Computed values

compound; space group; theory; remark; result; measured
rutile GeO₂; -; HSE06; -; "calculated least direct gap 3.82 eV; density 6.25 g/cm³; energy above competing phases -457 meV/atom"; band gap 4.6 eV (rutile), density 6.239 g/cm³ (α, tetragonal, 293 K)
InAl2F9; P321; r²SCAN; -; calculated least direct gap 6.50 eV; -
TlKSiSe₃; C2/m, no. 12; HSE06; -; calculated least direct gap 2.74 eV; -
AlS; P6₃/mmc, no. 194; HSE06; -; calculated least direct gap 3.16 eV; -
MoFe₂Sr₃O₉; C2/m, no. 12; HSE06; -; calculated least direct gap 2.28 eV; -
M-fergusonite NbErO₄; -; HSE06; 4f levels left out; "calculated least direct gap 5.39 eV; calculated band gap with spin-orbit coupling 5.22 eV"; -
ScWO4; Cmmm; r²SCAN+U; -; calculated least direct gap 2.27 eV; -
Y2ZrO5; Pnma; HSE06; -; calculated least direct gap 4.70 eV; -
Al₄ZnAs₄Se; R3m, no. 160; HSE06; -; calculated least direct gap 2.48 eV; -
BaFeF4; Cmc21; HSE06; -; calculated least direct gap 4.01 eV; -
GaAl2P3; P3m1; HSE06; -; "calculated least direct gap 2.97 eV; density 2.93 g/cm³; energy above competing phases 2 meV/atom"; -
CdMgSeS; P3m1, no. 156; HSE06; -; calculated least direct gap 2.42 eV; -